DFT results

PBEsol on HSE06 geometries gives the Fe–vacancy complex (Fe(Ga)–Vac(N)) in alpha-gallium nitride (charge 0, spin 2, about Cs symmetry, nucleus: Ga with 3 N at 1.94 Å, 3.08 Å from the atom with the most spin) (remark: the isotropic part lacks core polarization) an isotropic hyperfine parameter a(⁶⁹Ga) of 19.3 MHz and an anisotropic part (A∥ − a_iso)/2 of the ⁶⁹Ga hyperfine interaction of 1.48 MHz.